Calculated properties

Q: What does r²SCAN give for hydrogen interstitial (H_i) in a-InGaZnO4 quenched at a rate of 270 K/ps (charge state -1, H forms a hydroxyl on an O with two In neighbours (2.22, 2.24 Å) and one Zn (2.24 Å), nearest other O 2.32 Å from H) (remark: a learned potential made the glass; this method's wavenumbers just missed their lab check)?
A: The harmonic ν(O-H) is 3726 cm-1, the interatomic distance of the O–H bond is 0.967 Å and the Bader net charge on hydrogen is 0.57 e.

Q: What does r²SCAN-D4//PBE0-D3(BJ) give for the gas-phase reaction Al(CH3CH(CH2)CH3)2(N(CH3)2) → Al(CH3CH(CH2)CH3)(N(CH3)2)(CH3) + CH3CHCH2 (remark: the same calculation in ωB97M-V missed its lab check on main-group barriers)?
A: The ΔH‡_298 (single step) is 154.8 kJ mol⁻¹.

Q: What does r²SCAN on HSE06 geometries give for the B-Ga pair (B_Si–Ga_Si) in diamond cubic Si [Fd-3m, No. 227] (charge -1, spin 1/2, about C3v symmetry, nucleus: Si with 4 Si at 2.36 to 2.37 Å, 6.08 Å from the atom with the most spin, mean of 3 alike) (remark: probably depends on the cell's size)?
A: The spin density integrated over the atom's Voronoi cell is 0.020 electrons.

Task: estimate the LDA + Landauer transport result for the Σ37 (610)[001] symmetric tilt grain boundary in CsCl-type RuAl (remark: the same calculation in r2SCAN missed its lab check on pure metals' clean boundaries; its magnetic state is unsure).
Answer: AR_↑ 1.16 fΩ m² and AR_↓ 1.16 fΩ m²

Q: What does r²SCAN give for a Zn atom (neighbours O at 1.93, 1.96, 2.05 and 2.06 Å; H at 1.87 Å; nearest metal Zn at 2.77 Å; 1.87 Å from the defect) at interstitial H (charge 0; as H on metal; nearest metals Zn at 1.6 Å, Zn at 1.9 Å, In at 2.4 Å, Zn at 3.1 Å and Zn at 3.2 Å) in amorphous In-Zn oxide (In:Zn = 1:1) (remark: a learned potential made the glass; the structure isn't a minimum in HSE06; the isotropic part lacks core polarization; this form is never the stable one in HSE06)?
A: The isotropic value of the ⁶⁷Zn hyperfine A tensor is -27.9 MHz, the principal ⁶⁷Zn hyperfine coupling constant of smallest magnitude is -19.2 MHz, the principal value of A(⁶⁷Zn) with the second-largest magnitude is -27.7 MHz and the largest-magnitude principal value of the ⁶⁷Zn hyperfine tensor is -36.8 MHz.

Q: What does B3LYP-D4/C-PCM give for the intermediate in the aqueous cleavage of the Si-Cl bond of Si(OSiH3)(OH)2-Cl (a cluster model of SiO2 with leftover Cl) by water (helped by HF) (3 further explicit waters, etchant at 1 mol/L, associative path; at this point: adduct)?
A: The Si-Cl bond distance (bond to the leaving group) is 2.460 Å.

Task: estimate the r²SCAN result for an In atom (bonded to 6 O; 3.98 Å from the defect) at an O vacancy holding one H (charge +1; as H on metal; the missing O was bonded to 2 In and 2 Zn; nearest metals Zn at 2.0 Å, In at 2.2 Å, In at 2.2 Å, Zn at 2.5 Å and Zn at 3.5 Å) in amorphous InGaZnO_x (In/Ga/Zn molar ratio 2/1/1) (remark: such values missed their lab check, which had only other elements; a learned potential made the glass).
Answer: ¹¹⁵In quadrupolar coupling constant C_Q 203 MHz and asymmetry parameter η of the electric field gradient tensor 0.73

Task: estimate the HSE06 on r²SCAN geometries result for B substituting for Ge at the 30° Shockley partial in Ge [Fd-3m, No. 227] (Burgers vector 1/6⟨112⟩, line along ⟨110⟩, glide plane (111), core structure: glide set, with its core atoms paired along the line, one defect per 16.1 Å of line) (remark: not checked against measurements; an electronic state is unsure).
Answer: most stable charge state at the dislocation core with the Fermi level at mid-gap -1 e and most stable charge state in the bulk with the Fermi level at mid-gap -1 e

Q: What does PBEsol give for wurtzite AlN with 16.7% Sc on the cation sublattice, the Sc atoms occupying only every other basal plane (Al40Sc8N48 supercell, cell relaxed to zero stress, no domain walls)?
A: The piezoelectric charge coefficient (d33) is 10.7 pm/V, the piezoelectric charge coefficient (d31) is -4.2 pm/V, the piezoelectric charge coefficient (d15) is -3.3 pm/V and the d33,f (clamped film, along c) is 6.96 pm/V.

Task: estimate the transition-state theory on r²SCAN+rVV10 result for (1-ethyl-1,4-cyclohexadiene)(ethylbenzene)ruthenium adsorbed on a full inhibitor layer of acetic acid (bound by AcOH + OH* → C2H3O2* + H2O; 3.4 per nm²), less one molecule per cell, on a-SiO2 (4.1 OH/nm²) (1.45 nm² periodic slab model) (remark: not checked against measurements; crowded by its periodic images; one patch of a glass that a learned potential made; the slab has a lower form; with estimated vibrations).
Answer: Arrhenius desorption activation energy of the intact molecule at 250 °C 0.69 eV, lg(A/s⁻¹) for desorption of the undissociated molecule, T = 250 °C 19.1, log10 of the rate coefficient for molecular desorption in s⁻¹ at 150 °C 10.8 and log10 of the rate coefficient for molecular desorption in s⁻¹ at 250 °C 12.4

Task: estimate the PBEsol result for polar orthorhombic ZrO2 (space group Pca2_1) with 3.12% of the cations replaced by Ba and 6.25% by Nb (fully relaxed, one Zr29Nb2BaO64 special quasirandom structure (SQS), single-domain, x_1 along the long axis and x_3 along P, with P referenced to fluorite) (remark: not checked against measurements).
Answer: piezoelectric coefficient e33 -1.69 C/m², piezoelectric coefficient e31 -2.00 C/m², piezoelectric coefficient e32 -1.91 C/m², piezoelectric coefficient e15 -0.24 C/m² and piezoelectric coefficient e24 0.90 C/m²

Task: estimate the DD-RSH-CAM result for an I dopant on a S site in 2H-MoS2 (remark: this method missed its lab check on levels).
Answer: ZPL for capture of a valence-band hole (initial charge state 0) 0.92 eV, lattice relaxation energy for hole capture by the 0 charge state 0.15 eV, mean energy of the phonons coupled to hole capture by a centre of charge 0 28 meV, lower-bound estimate of the Huang–Rhys parameter S for hole trapping in charge state 0 5.5, classical barrier height E_b for nonradiative h⁺ capture at q = 0 0.95 eV and peak emission energy E_em for hole capture at charge 0 (if radiative) 0.76 eV